DFT results

InGa3Se3S (space group Pm) by SCAN+rVV10 → calculated smallest direct gap 1.235 eV
Zr2In9 (space group P-3, no. 147), neutral indium vacancy (10-fold site), 33-atom cell, In-rich by DFT-PBEsol → formation energy 0.4 eV
fluorite PaO2 by DFT-PBEsol → density of states within about 0.2 eV of the Fermi level 0.925 states/eV per atom, mean Fermi velocity 1.960 10⁵ m/s
Ba2AgAuAs2 (space group P-6m2, no. 187), neutral barium vacancy, 24-atom cell, from the pure elements by DFT-HSE06 (remark: doubtful: it includes the strain energy of another functional's geometry) → formation energy 4.4 eV
6R-TaSe2 (space group R3m, no. 160), lead on the tantalum site (site 2 of 2), 1 in 8 by rMS-RPBEl → density of states within about 0.4 eV of the Fermi level 0.508 states/eV per atom
ordered Ge0.75Si0.25 (space group P2_1/m, no. 11) by GW (G0W0 from r2SCAN) → calculated smallest direct gap 0.889 eV
zinc-blende InP (space group F-43m), Ir substituting for In, 1 in 16 by DD-RSH-CAM (remark: doubtful) → net spin moment of the cell 1.995 μB
(100) AgCu2Al2 surface (space group P4/mbm, no. 127), 7.1 Å film by PET-MAD-S 1.6 (machine-learned potential) → surface energy 1.2 J/m²
BSi2P (space group I-42d, no. 122) by PBEsol+D3 → formation energy -0.2 eV per atom
(110) Mo4Cr5 surface (space group I4/mmm, no. 139), 18.9 Å film by DFT-PBEsol → density of states within about 0.2 eV of the Fermi level 0.873 states/eV per atom
RuO2 (space group P42/mnm), (100) surface, 4.5 Å film by DFT-r2SCAN → work function 5.5 eV; vs observed: RuO2 (P42/mnm): work function = 5.1 eV
Ti4SiC2Sb (space group P-6m2, no. 187), neutral titanium on the antimony site, 32-atom cell by rev-vdW-DF2 → density of states within about 0.4 eV of the Fermi level 0.584 states/eV per atom
(010) Cd2ZnS2Te surface (space group Imm2, no. 44), 8.4 Å film by DFT-r2SCAN → ionization energy 5.3 eV
Hf5Ru4Ni (space group P4/mmm), (110) surface, 9.0 Å film by r2SCAN+rVV10 → work function 4.4 eV
GaAl2AsSb2 (space group P3m1), Zn substituting for Al (site 1 of 4), 1 in 16 by PET-OMat-S (machine-learned potential) → substitution energy 0.5 eV
Sc2Bi2Sb2Te9 (space group Cm, no. 8) by HSE03 → calculated smallest direct gap 1.041 eV
HfTiTa2Ge2 (space group I4mm) by DFT-PBEsol → elastic constant C33 329.5 GPa, elastic constant C44 66.30 GPa, Poisson's ratio (Hill average) 0.348
T2-Ta5B2Si, neutral boron on the silicon site, 32-atom cell by HISS → density of states within about 0.4 eV of the Fermi level 0.275 states/eV per atom
TaTi3Cu6Ga2 (space group Cm, no. 8) by DFT-r2SCAN → density 8.334 g/cm³, mean distance to the nearest neighbour 2.671 Å, lattice constant a 7.778 Å, lattice constant b 7.387 Å, lattice constant c 6.175 Å, β of the conventional cell 108.3 °
Fe3SnC (space group Pm-3m, no. 221), indium on the tin site, 1 in 8 by DFT-HSE06 (remark: doubtful) → net spin moment of the cell 46.17 μB
Ta2WB6 (space group R-3m) by WC → formation energy -0.5 eV per atom
MgCuSnS4 (space group Imma, no. 74), bismuth on the magnesium site, 1 in 4 by DFT-r2SCAN → lattice constant a 7.346 Å, lattice constant b 7.449 Å, lattice constant c 10.44 Å, mean distance from the doped site to its 6 nearest neighbours 2.677 Å, change in volume per atom 2.835 %
MgSc2Se4 (space group P-42m, no. 111) by DFT-PBEsol → volume 28 Å³ per atom
Cd5HgS4Se2 (space group P3m1, no. 156) by r2SCAN+D3(BJ) → calculated widest gap near the Fermi level 0.769 eV, calculated gap between filled and empty levels 0.769 eV